Compound	Space group	Functional	Remark	Phonon-limited resistivity at 295 K (along a) [μΩ cm]	Phonon-limited resistivity at 295 K (along b) [μΩ cm]	Phonon-limited resistivity at 295 K (along c) [μΩ cm]	Phonon-limited resistivity at 295 K (averaged over directions) [μΩ cm]
orthorhombic Nb$_{2}$B$_{3}$	Cmcm, No. 63	r2SCAN + Boltzmann transport	this method missed its lab check	11.8	16.3	8.79	11.6